DFT results

Ca5Ga4Sn [P4/mmm] by r²SCAN => density 3.962 g cm⁻³, average distance from each atom to its closest neighbor 3.160 Å, unit-cell edge length a 3.664 Å, lattice constant c 18.67 Å, average nearest-neighbor distance at the 14-coordinate Ga site 3.377 Å
MgZn3Te4 [P-43m] by GGA-PBEsol => density 5.178 g cm⁻³, average distance from each atom to its closest neighbor 2.657 Å, unit-cell edge length a 6.166 Å, average nearest-neighbor distance at the 4-coordinate Zn site 2.643 Å
Lu2Pt2O7 [Fd-3m] by r²SCAN => density 10.96 g cm⁻³, average distance from each atom to its closest neighbor 2.065 Å, unit-cell edge length a 10.11 Å, average nearest-neighbor distance at the 6-coordinate Pt site 2.018 Å
intermetallic AuCd4 [I4/mmm, tetragonal] by GGA-PBEsol => density 10.83 g cm⁻³, average distance from each atom to its closest neighbor 2.973 Å, unit-cell edge length a 3.063 Å, lattice constant c 21.13 Å, average nearest-neighbor distance at the 12-coordinate Cd site 3.059 Å